DFT results

[HSE06] CaCo2P2 in P3221, #154, As-for-P substitution (As_P), dopant: As, 5.56%: a-axis lattice constant = 6.299 Å, unit-cell edge length c = 6.533 Å, average of the 4 shortest interatomic distances from the doping site = 2.265 Å, volume change per atom = 0.729 %
[r2SCAN] zinc telluride, Sc-for-Zn substitution (Sc_Zn), 1 of 16 replaced: a-axis lattice constant = 6.153 Å, average of the 4 shortest interatomic distances from the doping site = 2.825 Å, volume change per atom = 1.909 %